Simulation summary

In3GaTe4, sheet, +4.5% biaxial strain in its plane by LDA → ionization potential 5.48 eV
ScSbSe2Te, ultrathin sheet by HSEsol (remark: doubtful) → ionization potential 6.44 eV
ordered W0.5Mo0.5O3, ultrathin sheet by r2SCAN+rVV10 (remark: doubtful) → ionization potential 8.58 eV
ordered AlSe0.75S0.25, ultrathin sheet by HSE06@PBE → ionization potential 6.32 eV
BiSbSe3, ultrathin sheet by PBE → ionization potential 5.74 eV
ordered GeTe0.5Se0.5, ultrathin sheet, uniaxial ε = -1% along the shortest lattice translation by PBE → ionization potential 4.30 eV
lead selenide, ultrathin sheet, both in-plane lattice constants changed by -1% by HSE06 → ionization potential 4.50 eV
InGa5Te6, ultrathin sheet, both in-plane lattice constants changed by +1.2% by r2SCAN → ionization potential 5.35 eV
WMoSe4, sheet by HSE06@PBE → ionization potential 5.33 eV
Pd2TeSeS2, sheet, +2% biaxial strain in its plane by r2SCAN (remark: doubtful) → ionization potential 5.49 eV
MoTe4Br, ultrathin sheet, +1% in-plane uniaxial strain perpendicular to the shortest lattice vector by HSE06@PBE → ionization potential 5.25 eV
SnPtS4, ultrathin sheet, uniaxial ε = +2% along the shortest lattice translation by PBEsol → ionization potential 6.16 eV
GeSe, sheet by optB86b-vdW → ionization potential 4.58 eV
ZrSn2S6, ultrathin sheet by LAK → ionization potential 7.15 eV
TiSnS4, ultrathin sheet by PBE → ionization potential 6.42 eV
BN, sheet, +0.8% biaxial strain in its plane by r2SCAN → ionization potential 6.07 eV
gallium(II) sulfide, ultrathin sheet by PBE+D3 → ionization potential 6.16 eV
SnPtSe4, ultrathin sheet, both in-plane lattice constants changed by +1.5% by r2SCAN → ionization potential 5.94 eV
BiSbTe3, ultrathin sheet by PBEsol → ionization potential 5.10 eV
thallium gallium telluride, ultrathin sheet, +0.75% in-plane uniaxial strain perpendicular to the shortest lattice vector by HSE06@PBE (remark: doubtful) → ionization potential 5.05 eV
boron arsenide, ultrathin sheet by PBE → ionization potential 4.97 eV
gallium selenide, ultrathin sheet, uniaxial ε = +1% along the shortest lattice translation by PBE+D3 → ionization potential 5.69 eV
ordered GaTe0.25Se0.25S0.5, ultrathin sheet by WC (remark: doubtful) → ionization potential 5.18 eV
cadmium bromide, ultrathin sheet by PBEsol → ionization potential 7.17 eV
GaTeCl, ultrathin sheet by rSCAN → ionization potential 6.93 eV
W3S5Te, ultrathin sheet, both in-plane lattice constants changed by +1.5% by PBEsol (remark: doubtful) → ionization potential 5.14 eV
CoCrCl6, ultrathin sheet by PBE → ionization potential 6.27 eV
ZrSeTe, ultrathin sheet by HSE06 (remark: doubtful) → ionization potential 6.07 eV
InTe, sheet by PBEsol → ionization potential 5.49 eV
ordered PtZr0.5Ti0.5S4, ultrathin sheet, with the lattice vectors of Hf2ZrTiS8 by HSEsol → ionization potential 6.94 eV
SnSSe, sheet by PBEsol (remark: doubtful) → ionization potential 6.29 eV
AgBiCl4, ultrathin sheet, uniaxial ε = +2% along the shortest lattice translation by PBE → ionization potential 6.60 eV